Computed values

[r2SCAN] YTa₃N₆ [P2₁/m, no. 11] (remark: with most of the surface rearranged): Wulff-shape surface energy Σγ_hkl A_hkl/ΣA_hkl = 1.328 J/m2, dominant facet family's share of the equilibrium crystal shape (ECS) area = 24 %, Wulff shape flatness = 1.45, elongation of the equilibrium crystal habit = 1.08, sphericity Ψ of the equilibrium particle shape = 0.91, E_f of a 5 nm nanoparticle = -1.167 eV atom⁻¹
[r2SCAN] TiCu₃Zn [Pnma, no. 62]: Wulff-shape surface energy Σγ_hkl A_hkl/ΣA_hkl = 1.777 J/m2, dominant facet family's share of the equilibrium crystal shape (ECS) area = 18 %, Wulff shape flatness = 1.09, elongation of the equilibrium crystal habit = 1.02, sphericity Ψ of the equilibrium particle shape = 0.95, E_f of a 5 nm nanoparticle = 0.056 eV atom⁻¹
[r2SCAN+rVV10] wolframite indium niobate, face: (1 0 0): Wulff-shape surface energy Σγ_hkl A_hkl/ΣA_hkl = 1.311 J/m2, dominant facet family's share of the equilibrium crystal shape (ECS) area = 34 %, Wulff shape flatness = 1.15, elongation of the equilibrium crystal habit = 1.24, sphericity Ψ of the equilibrium particle shape = 0.92, E_f of a 5 nm nanoparticle = -2.435 eV atom⁻¹
[r2SCAN+rVV10] NbNi [Pmma]: Wulff-shape surface energy Σγ_hkl A_hkl/ΣA_hkl = 2.708 J/m2, dominant facet family's share of the equilibrium crystal shape (ECS) area = 21 %, Wulff shape flatness = 1.06, elongation of the equilibrium crystal habit = 1.03, sphericity Ψ of the equilibrium particle shape = 0.97, E_f of a 5 nm nanoparticle = 0.162 eV atom⁻¹
[r2SCAN+U] VSiO₃ [C2/c, no. 15], face: (1 0 1): Wulff-shape surface energy Σγ_hkl A_hkl/ΣA_hkl = 1.39 J/m2, dominant facet family's share of the equilibrium crystal shape (ECS) area = 35 %, Wulff shape flatness = 1.09, elongation of the equilibrium crystal habit = 1.377, E_f of a 5 nm nanoparticle = -2.620 eV atom⁻¹
[r2SCAN] TlSn2Te3 [P-3m1]: Wulff-shape surface energy Σγ_hkl A_hkl/ΣA_hkl = 0.21 J/m2, dominant facet family's share of the equilibrium crystal shape (ECS) area = 52 %, Wulff shape flatness = 1.144, elongation of the equilibrium crystal habit = 1, sphericity Ψ of the equilibrium particle shape = 0.92, E_f of a 5 nm nanoparticle = -0.231 eV atom⁻¹
[r2SCAN+rVV10] AgZnInSe₃ [I-42d, no. 122]: Wulff-shape surface energy Σγ_hkl A_hkl/ΣA_hkl = 0.49 J/m2, dominant facet family's share of the equilibrium crystal shape (ECS) area = 52 %, Wulff shape flatness = 1, elongation of the equilibrium crystal habit = 1.09, sphericity Ψ of the equilibrium particle shape = 0.918, E_f of a 5 nm nanoparticle = -0.490 eV atom⁻¹
[r2SCAN] TaNi₉Sb₂ [Pmmn, no. 59]: Wulff-shape surface energy Σγ_hkl A_hkl/ΣA_hkl = 1.68 J/m2, dominant facet family's share of the equilibrium crystal shape (ECS) area = 17 %, Wulff shape flatness = 1, elongation of the equilibrium crystal habit = 1.1, sphericity Ψ of the equilibrium particle shape = 0.94, E_f of a 5 nm nanoparticle = 0.014 eV atom⁻¹